Computed values

compound	system	method	remark	initial-state O 1s binding-energy shift caused by the defect (one atom 3.6 Å from the defect's centre) [eV]	initial-state Si 2p binding-energy shift caused by the defect (one atom 3.8 Å from the defect's centre) [eV]	initial-state O 1s binding-energy shift caused by the defect (one atom 3.8 Å from the defect's centre) [eV]	initial-state Si 2p binding-energy shift caused by the defect (mean over 2 atoms 3.9 Å from the defect's centre) [eV]	initial-state O 1s binding-energy shift caused by the defect (mean over 2 atoms 4.0 Å from the defect's centre) [eV]	initial-state Si 2p binding-energy shift caused by the defect (one atom 4.0 Å from the defect's centre) [eV]
nitrided SiO₂ on Si₀.₇₅Ge₀.₂₅(110) strained to silicon	Si dangling bond (backed by two Si and one Ge) (charge -1; 0.3 Å into the Si0.75Ge0.25 from the interface; nearest its centre are Si at 0.0 Å, Si at 2.3 Å and Si at 2.4 Å) in a stack	PBEsol on HSE06 geometries	atoms' shifts narrowly missed their lab check; one small model of the interface	-0.30	-0.37	-0.39	-0.34	-0.30	-0.37